Simulation summary

r²SCAN+rVV10 predicts that antipolar Hf₀.₅Zr₀.₅O₂ (orthorhombic, Pbca, No. 61) with site occupancies of 3.12% Ga (cation) and 1.56% F (anion) (stress-free, Zr₁₆Hf₁₅GaO₆₃F SQS supercell, one configuration) has a mean Bader charge of Ga of 2.02 e, a mean Bader charge of Hf of 2.73 e, a mean Bader charge of Zr of 2.69 e, a mean Bader charge of O of -1.35 e and a mean Bader charge of F of -0.81 e.

PW6B95-D3(BJ)//ωB97X-D3(BJ) predicts that the reactant complex of the gas-phase reaction Si(CH3)3(NHSi(CH3)3) + Si(O)(OSiH3)3 → Si(CH2)(CH3)2(NHSi(CH3)3) + Si(OH)(OSiH3)3 (doublet; second reactant: a molecular model of a non-bridging oxygen, which is an Si-O radical; surface modeled: silica) (remark: not checked against measurements) has an enthalpy at 298 K relative to the separated reactants of -72.6 kJ/mol.

HISS gives oxygen vacancy near the a-HfO₂/a-In₃GaZn₂O₈ interface (2.0 Å into the amorphous HfO2 from interface 1, total charge +2, reaction: H in the O vacancy + H on a nearby anion → the vacancy + H2) (remark: one path at one site in one model; not checked against measurements) a forward barrier of 0.42 eV, a reverse barrier of 0.26 eV and a reaction energy (final less initial state) of 0.17 eV.

ωB97M-V/SMD//B3LYP-D4 with 12 explicit outer waters gives aqueous [CdF(H2O)5]⁺ (octahedral, singlet) a total intrinsic atomic orbital charge on the outer waters of 0.29 e.

RPBE on r²SCAN+rVV10 geometries gives one Ti adatom on free-standing 1L 1H-MoS₂ with one substitutional Nb (Nb_Mo) (remark: not checked against measurements; assumes that the spin changes freely) a barrier to pass through the sheet from where it lands of 3.40 eV.

rev-vdW-DF2 gives VF4 [P21/c] (remark: has imaginary modes; open d shells are described poorly without a U; only collinear orders in a small cell were searched) a net magnetic moment per formula unit of 0.00 μB and a largest atomic moment of 0.89 μB.

ωB97M-V//ωB97X-D3(BJ) predicts that gaseous Mo(allyl)(CO)⁺ (cation of: (allyl)(carbonyl)molybdenum) (remark: a ground state's spin is unsure) has a ground-state spin multiplicity of 5.

PBEsol ΔSCF on r²SCAN+rVV10 geometries predicts that an O atom (bonded to O and Al of the surface) of adsorbed atomic O on clean α-Al₂O₃(0001) slab (0.73 nm⁻² coverage) (remark: not checked against measurements; less sure, as electrons probably drifted into a level that the hole pulls down) has a core-level O 1s binding-energy shift (relative to O bonded to 2 H in gaseous H2O) of -3.45 eV.